First-principles data

With harmonic transition-state theory on RPBE//rev-vdW-DF2, we obtain for the reaction HCOOH* → HCOO* + H* on Ru(10-15) a log10 of the forward rate coefficient in s⁻¹ at 200 °C of 11.8, a log10 of the forward rate coefficient in s⁻¹ at 300 °C of 12.3, a log10 of the forward rate coefficient in s⁻¹ at 400 °C of 12.6, a lg(k_rev/s⁻¹) at 300 °C, site-normalised, unit coverages of -0.6 and a log10 of the fraction of gas-phase collisions with the surface that lead to reaction at 300 °C of -0.7.
Calculations on the reaction Mo(N(CH3)2)4* → Mo(N(CH3)2)3* + N(CH3)2* on Mo(110) precovered with 4.6 H per nm² (slab cell with a surface area of 1.75 nm²) with harmonic transition-state theory on r2SCAN+rVV10//rev-vdW-DF2 (remark: the same calculation in rev-vdW-DF2 missed its lab check on clean surfaces' barriers; may be too fast, as any rise to the separated fragments isn't counted) yield a log10 of the forward rate coefficient in s⁻¹ at 200 °C of 12.7, a log10 of the forward rate coefficient in s⁻¹ at 300 °C of 12.6, a log10 of the forward rate coefficient in s⁻¹ at 400 °C of 12.6 and a log10 of the reactive sticking coefficient at 300 °C, neglecting site blocking by the layer of 0.0.